barium orthotitanate in P6$_{2}$22, hexagonal by r²SCAN -> misfit strain for the best symmetry-preserving match to Si(111) 0.5 %, minimum coincidence cell area A$_{min}$ on Si(111) (misfit ≤ 2%) 39 Å², ε$_{misfit}$ for the best simple lattice match to Si(111) without symmetry breaking 0.5 %, epitaxial strain on Si(111) (best simple match) 0.5 %
PrHS in P6$_{3}$/mmc, hexagonal by r²SCAN -> misfit strain for the best symmetry-preserving match to Si(111) 3.3 %, minimum coincidence cell area A$_{min}$ on Si(111) (misfit ≤ 2%) 154 Å², ε$_{misfit}$ for the best simple lattice match to Si(111) without symmetry breaking 3.3 %, epitaxial strain on Si(111) (best simple match) 3.3 %